Q: What does DFT-PBE give for Ta3S2 (space group Aem2) (-1.5% biaxial strain in the (100) plane)?
A: The energy relative to the unstrained structure is 6.692 meV atom⁻¹ and the average in-plane stress (tensile positive) is -4.010 GPa.

Q: What does DFT (r2SCAN) give for cubic LiIrGa₂ (space group Fm3̄m) ((001) in-plane biaxial strain of -3%) (remark: doubtful)?
A: The energy relative to the unstrained structure is 2.997 meV atom⁻¹.

Q: What does PET-OMAD-S (machine-learned potential) give for δ-AuSn (space group P6₃/mmc) (-2% [11̄00] uniaxial strain)?
A: The energy relative to the unstrained structure is 1.855 meV atom⁻¹ and the σ (uniaxial, tension positive) is -1.248 GPa.

Task: estimate the PET-OMAD-S (machine-learned potential) result for cubic Ga₃Li (space group Pm3̄m) ((111) in-plane biaxial strain of -2.4%, no out-of-plane cell relaxation).
Answer: energy relative to the unstrained structure 9.068 meV atom⁻¹ and average in-plane stress (tensile positive) -3.337 GPa

Q: What does SevenNet-0 (machine-learned potential) give for orthorhombic Co₃Cu₃Sn₂ (space group Pmm2) (-1.2% [100] uniaxial strain)?
A: The energy relative to the unstrained structure is 0.590 meV atom⁻¹ and the σ (uniaxial, tension positive) is -1.196 GPa.

Task: estimate the SevenNet-0 (machine-learned potential) result for CaCu5-type GdCo₅ (-4.5% [0001] uniaxial strain).
Answer: energy relative to the unstrained structure 14.09 meV atom⁻¹ and σ (uniaxial, tension positive) -7.021 GPa

Q: What does PET-OMat-S (machine-learned potential) give for L10 AuCu (space group P4/mmm) ((001) in-plane biaxial strain of -2%)?
A: The energy relative to the unstrained structure is 2.083 meV atom⁻¹ and the average in-plane stress (tensile positive) is -1.381 GPa.

Task: estimate the SevenNet-0 (machine-learned potential) result for rhombohedral aluminum oxide (space group R3̄) ((0001) in-plane biaxial strain of -3%).
Answer: energy relative to the unstrained structure 28.81 meV atom⁻¹ and average in-plane stress (tensile positive) -17.55 GPa

Task: estimate the Tersoff (force field) result for moissanite-6H (silicon carbide) ((0001) in-plane biaxial strain of -1%).
Answer: energy relative to the unstrained structure 3.921 meV atom⁻¹ and average in-plane stress (tensile positive) -6.348 GPa

Q: What does DFT-PBE give for monoclinic Pb₅SnS₄Se₂ (space group C2/m) (+3% axial strain along [010] at fixed cross-section)?
A: The energy relative to the unstrained structure is 6.294 meV atom⁻¹ and the σ (uniaxial, tension positive) is 2.408 GPa.

Task: estimate the MACE-MPA-0 (machine-learned potential) result for anhydrite II (calcium sulphate) (-0.8% [100] uniaxial strain).
Answer: energy relative to the unstrained structure 0.264 meV atom⁻¹ and σ (uniaxial, tension positive) -0.814 GPa

Q: What does MACE-MPA-0 (machine-learned potential) give for a sheet of SbGaSe2Te (-0.5% biaxial strain in its plane)?
A: The energy relative to the unstrained structure is 0.332 meV atom⁻¹ and the mean normal membrane stress (tension positive) is -0.394 N/m.

Q: What does DFT-PBE give for tetragonal lithium orthothiophosphate (space group I4̄2m) ((110) in-plane biaxial strain of -0.75%)?
A: The energy relative to the unstrained structure is 0.378 meV atom⁻¹ and the average in-plane stress (tensile positive) is -0.373 GPa.

Q: What does MACE-MPA-0 (machine-learned potential) give for tetragonal YSiGeNbS₈ (space group I4̄m2) ((001) in-plane biaxial strain of -2%)?
A: The energy relative to the unstrained structure is 4.790 meV atom⁻¹ and the average in-plane stress (tensile positive) is -1.786 GPa.

Q: What does DFT-PBEsol give for tetragonal barium aluminum tantalate (space group P4/mmm) ((001) in-plane biaxial strain of +1%)?
A: The energy relative to the unstrained structure is 2.571 meV atom⁻¹ and the average in-plane stress (tensile positive) is 3.352 GPa.

Q: What does rigid-ion Morse (force field) give for alpha-quartz silicon dioxide (space group P3₂21) (+3% [0001] uniaxial strain)?
A: The energy relative to the unstrained structure is 3.470 meV atom⁻¹ and the σ (uniaxial, tension positive) is 2.850 GPa.

Q: What does GFN1-xTB (tight binding) give for rhombohedral Ti₄C₃ (space group R3̄m) ((101̄0) in-plane biaxial strain of -3%)?
A: The energy relative to the unstrained structure is 7.586 meV atom⁻¹ and the average in-plane stress (tensile positive) is -3.378 GPa.

Q: What does DFT-PBEsol give for rhombohedral ScIn₂GaO₆ (space group R3) (+1% [11̄00] uniaxial strain)?
A: The energy relative to the unstrained structure is 0.672 meV atom⁻¹ and the σ (uniaxial, tension positive) is 2.011 GPa.

Q: What does GFN1-xTB (tight binding) give for Co4GeSi3 (space group R3) (+2% uniaxial strain along [1-100], other dimensions held)?
A: The energy relative to the unstrained structure is 3.937 meV atom⁻¹ and the σ (uniaxial, tension positive) is 5.234 GPa.

Q: What does PET-OMat-S (machine-learned potential) give for TaNbC (space group P-3m1) (-1.5% biaxial strain in the (11-20) plane)?
A: The energy relative to the unstrained structure is 9.260 meV atom⁻¹ and the average in-plane stress (tensile positive) is -7.182 GPa.

Q: What does rigid-ion Morse (force field) give for monoclinic SnSi₂O₆ (space group C2) (-1.5% axial strain along [100] at fixed cross-section)?
A: The energy relative to the unstrained structure is 0.524 meV atom⁻¹ and the σ (uniaxial, tension positive) is -0.719 GPa.

Task: estimate the PBE+D3(BJ) result for rhombohedral AlIn₂GaO₆ (space group R3) ((0001) in-plane biaxial strain of -4.5%).
Answer: energy relative to the unstrained structure 59.06 meV atom⁻¹ and average in-plane stress (tensile positive) -19.40 GPa

Task: estimate the PET-OMat-S (machine-learned potential) result for monoclinic LiCo₃O₆ (space group C2/m) ((001) in-plane biaxial strain of -2%).
Answer: energy relative to the unstrained structure 8.185 meV atom⁻¹ and average in-plane stress (tensile positive) -6.431 GPa

Task: estimate the PET-MAD-S 1.6 (machine-learned potential) result for tetragonal Hf₃Nb₂O₁₀ (space group I4/mmm) ((001) in-plane biaxial strain of -2.4%).
Answer: energy relative to the unstrained structure 25.41 meV atom⁻¹ and average in-plane stress (tensile positive) -16.57 GPa

Task: estimate the MACE-MPA-0 (machine-learned potential) result for Fe4Co (space group Fmmm) (+2% uniaxial strain along [010]).
Answer: energy relative to the unstrained structure 4.141 meV atom⁻¹ and σ (uniaxial, tension positive) 5.660 GPa

Task: estimate the DFT-PBEsol result for LiAlS2 (space group P3m1) (-1.5% biaxial strain in the (0001) plane).
Answer: energy relative to the unstrained structure 3.307 meV atom⁻¹ and average in-plane stress (tensile positive) -1.731 GPa

Task: estimate the DFT-PBEsol result for rhombohedral IGZO (space group R3m) ((0001) in-plane biaxial strain of +1%).
Answer: energy relative to the unstrained structure 1.894 meV atom⁻¹ and average in-plane stress (tensile positive) 2.550 GPa

Task: estimate the DFT-PBE result for wurtzite boron arsenide ((0001) in-plane biaxial strain of -1%).
Answer: energy relative to the unstrained structure 3.318 meV atom⁻¹ and average in-plane stress (tensile positive) -3.841 GPa

Q: What does DFT-PBE give for rhombohedral ordered Ga₀.₆Al₀.₄Sb (space group R3m) ((0001) in-plane biaxial strain of +1.5%)?
A: The energy relative to the unstrained structure is 4.147 meV atom⁻¹ and the average in-plane stress (tensile positive) is 1.482 GPa.

Task: estimate the PET-OMat-S (machine-learned potential) result for Ba2SrTi3O9 (space group P4mm) (-2.4% biaxial strain in the (001) plane).
Answer: energy relative to the unstrained structure 9.165 meV atom⁻¹ and average in-plane stress (tensile positive) -3.671 GPa

Q: What does CHGNet 0.3.0 (machine-learned potential) give for hexagonal BiPd (space group P6₃/mmc) (+1.6% [11̄00] uniaxial strain)?
A: The energy relative to the unstrained structure is 0.117 meV atom⁻¹ and the σ (uniaxial, tension positive) is 0.113 GPa.

Task: estimate the MACE-MPA-0 (machine-learned potential) result for β-trilithium phosphate (+1.6% [001] uniaxial strain).
Answer: energy relative to the unstrained structure 0.948 meV atom⁻¹ and σ (uniaxial, tension positive) 1.861 GPa